Simulation summary

Crystal & Symmetry & Functional & Volume [Å³/atom] \\
\hline
Cs$_{2}$CaCdF$_{6}$ & Fm-3m, #225 & r²SCAN & 18 \\
GaSnS$_{3}$ & P-3m1, #164 & HSE06+D3 & 21 \\
KTl$_{3}$Te$_{2}$SeS & P2$_{1}$, #4 & r2SCAN+rVV10 & 30 \\
Li4UO5 & I4/m & r²SCAN & 10 \\
Ba3Lu2Mg2Zn3O11 & F-43m & r²SCAN & 14 \\
Mo$_{6}$P$_{5}$Te$_{2}$ & R3m, #160 & r2SCAN+D4 & 17 \\
CaSc$_{3}$O$_{4}$ & R-3m, #166 & r²SCAN & 12 \\
Ca$_{3}$GeN$_{3}$ & R-3, #148 & r²SCAN & 16 \\